Simulation summary

Calculations on TiOF (P4/mmm) with DFT (r2SCAN) yield a V/N of 10.7 Å³ per atom.
With hybrid DFT (HSE06), we obtain for orthorhombic ZnGaPS (Pmm2) a theoretical Eg of 1.70 eV.
With r2SCAN+rVV10, we obtain for trigonal ordered In0.5Ga0.5Se0.5S0.5 (P-3m1) an elastic shear modulus of 18 GPa and an elastic modulus of 46 GPa.
Calculations on CaTeO3 (P21) with AMSET (on r2SCAN's bands) yield an electron mobility (μe) in the PD of 1.7 cm² V⁻¹ s⁻¹ and a hole mobility in the photodiode of 0.7 cm² V⁻¹ s⁻¹.
Calculations on a (102)-oriented tetragonal Sc2IrGa surface (P4/mmm) with DFT (r2SCAN) yield a surface energy σ of 1.37 J m⁻².
With DD-RSH-CAM, we obtain for perovskite DyGaO3 (remark: 4f levels left out) a theoretical Eg of 6.99 eV.
Measurements on MnSi (P213) find a saturation moment per atom of 0.2 μB (magnetization measurement). With DFT (r2SCAN), we obtain for FeSi-type MnSi a magnetization M of 1.01 μB per atom.
With DFT (r2SCAN), we obtain for InHf3N2 (P63/mmc) a charge-current spin polarization Pj (majority spin positive) of 0.00 %, a smallest principal value of the plasma frequency tensor of 2.78 eV, an ωp (maximum over directions) of 3.05 eV, a ρ × λ of 21.8 10⁻¹⁶ Ω m², a product of bulk resistivity and mean free path along the most favourable axis of 20.5 10⁻¹⁶ Ω m² and a ρ0λ along the worst transport axis of 25.0 10⁻¹⁶ Ω m².
With DFT (r2SCAN), we obtain for CuPt-ordered GaAs0.5P0.5 (R3m) an electronic part of the relative permittivity at the r²SCAN level of 10.33.
With DFT (r2SCAN), we obtain for monoclinic AgZn(SeO4)2 (C2/m) a density ρ of 4.79 g/cm3, an energy relative to competing phases of 17 meV/atom and a cohesive energy of 3.43 eV atom⁻¹.
With Boltzmann equation in PET-MAD, on a structure that the potential relaxed and DFT didn't, we obtain for Ba3Hf2O7 (I4/mmm) (temperature: 300) an isotropic average of the lattice thermal conductivity κl at 300 K from MLP-based BTE calculations of 4.38 W/(m·K), a largest eigenvalue of the κl tensor at 300 K (MLIP + BTE) of 5.17 W/(m·K), a Boltzmann-transport lattice thermal conductivity κl along the poorest-conducting direction at 300 K from a machine-learned force field of 2.80 W/(m·K), a κL anisotropy (max/min) at 300 K from the phonon BTE with an ML potential of 1.85, a Tr(κL)/3 of the isotope-pure crystal at 300 K from the phonon Boltzmann equation with an ML interatomic potential of 4.39 W/(m·K) and an average phonon broadening relative to mode frequency at 300 K from the BTE with a machine-learning force field of 2.61 %.
With DFT (r2SCAN), we obtain for hexagonal ScHfPd6 (P63/mmc) a spectral width of the hyperbolic region of 0.00 eV, a C* value in CIELAB colour space of 6, a lightness L* of 79.6, a redness (a*) of -2, a CIE 1976 colour parameter b* of -5 and a minimum principal-axis plasma energy ħω_p,min of 3.71 eV.
Measurements on ZnS0.5Te0.5 (alloy) find a band gap of 2.36 eV. With hybrid DFT (HSE06), we obtain for Zn2TeS (I-42d) a theoretical Eg of 2.58 eV.
With DFT (r2SCAN), we obtain for Nb2FeCo3 (P63/mmc) a smallest principal value of the plasma frequency tensor of 1.82 eV, an ωp (maximum over directions) of 2.10 eV, an rms electron velocity at the Fermi level of 1.26 10⁵ m/s, a ρ × λ of 18.5 10⁻¹⁶ Ω m², a product of bulk resistivity and mean free path along the most favourable axis of 15.2 10⁻¹⁶ Ω m² and a ρ0λ along the worst transport axis of 20.7 10⁻¹⁶ Ω m².
Calculations on tetragonal Ga2SiTe (I-42d) with Boltzmann equation in r2SCAN+rVV10 yield a ratio of coherence conductivity κc to total lattice thermal conductivity κL at 300 K (BTE with the r2SCAN functional) of 0.83 %, a ratio of κL in the most conductive direction to that in the least conductive at 300 K (Boltzmann transport, r²SCAN) of 1.15, a lowest directional κL at 300 K (r2SCAN, phonon BTE) of 11.10 W/(m·K), a mean relative phonon linewidth at 300 K (BTE, r2SCAN) of 0.59 % and an orientation-averaged phonon thermal conductivity at 300 K from r²SCAN Boltzmann transport calculations of 12.20 W/(m·K).
Experiment gives CuAlGeS4 (tetragonal) a density of 3.35 g/cm³ (directly measured). Calculations on CuAlGeS4 (I-4) with DFT (r2SCAN) yield a density ρ of 3.39 g/cm3, an energy relative to competing phases of 0 meV/atom and a cohesive energy of 4.04 eV atom⁻¹.